Simulation summary

Task: estimate the Boltzmann equation in r²SCAN result for the hafnium molybdenum oxide HfMoO4 [C2/m] (temperature: 600) (remark: without scattering by electrons).
Answer: directionally averaged lattice thermal conductivity κL at 600 K from the r2SCAN phonon BTE 3.44 W/(m·K), κ_lat along the lowest-conductivity axis (T = 600 K, BTE, r²SCAN) 2.31 W/(m·K) and κL,max/κL,min at 600 K (r2SCAN, BTE) 1.91

Q: What does Boltzmann equation in r²SCAN+rVV10 give for the gallium telluride Ga2Te3 [Cc] (temperature: 600)?
A: The directionally averaged lattice thermal conductivity κL at 600 K from the r2SCAN phonon BTE is 1.53 W/(m·K), the κ_lat along the lowest-conductivity axis (T = 600 K, BTE, r²SCAN) is 1.25 W/(m·K), the κL,max/κL,min at 600 K (r2SCAN, BTE) is 1.41, the ⟨Γ/ω⟩ (phonon BTE, r2SCAN, 600 K) is 2.69 % and the relative coherence contribution to the lattice thermal conductivity at 600 K (BTE, r2SCAN) is 6.54 %.

Task: estimate the Boltzmann equation in r²SCAN+rVV10 result for zinc-blende AlSb (temperature: 600).
Answer: directionally averaged lattice thermal conductivity κL at 600 K from the r2SCAN phonon BTE 22.84 W/(m·K), κ_lat along the lowest-conductivity axis (T = 600 K, BTE, r²SCAN) 22.84 W/(m·K), κL,max/κL,min at 600 K (r2SCAN, BTE) 1.00, ⟨Γ/ω⟩ (phonon BTE, r2SCAN, 600 K) 0.62 % and relative coherence contribution to the lattice thermal conductivity at 600 K (BTE, r2SCAN) 0.78 %

Task: estimate the Boltzmann equation in r²SCAN+rVV10 result for zinc-blende InAs (temperature: 600).
Answer: directionally averaged lattice thermal conductivity κL at 600 K from the r2SCAN phonon BTE 10.71 W/(m·K), κ_lat along the lowest-conductivity axis (T = 600 K, BTE, r²SCAN) 10.71 W/(m·K), κL,max/κL,min at 600 K (r2SCAN, BTE) 1.00 and ⟨Γ/ω⟩ (phonon BTE, r2SCAN, 600 K) 2.32 %

Task: estimate the Boltzmann equation in r²SCAN result for Sc2SiSe [I41/amd] (temperature: 600) (remark: without scattering by electrons; metallic, and in good metals electrons carry most of the heat; the lattice part leaves out scattering by electrons, so may be too high).
Answer: directionally averaged lattice thermal conductivity κL at 600 K from the r2SCAN phonon BTE 9.87 W/(m·K), κ_lat along the lowest-conductivity axis (T = 600 K, BTE, r²SCAN) 7.64 W/(m·K) and κL,max/κL,min at 600 K (r2SCAN, BTE) 1.44

Task: estimate the Boltzmann equation in r²SCAN result for ecandrewsite (ZnTiO3) (temperature: 600).
Answer: directionally averaged lattice thermal conductivity κL at 600 K from the r2SCAN phonon BTE 3.26 W/(m·K), κ_lat along the lowest-conductivity axis (T = 600 K, BTE, r²SCAN) 2.79 W/(m·K), κL,max/κL,min at 600 K (r2SCAN, BTE) 1.26, ⟨Γ/ω⟩ (phonon BTE, r2SCAN, 600 K) 7.24 % and relative coherence contribution to the lattice thermal conductivity at 600 K (BTE, r2SCAN) 26.37 %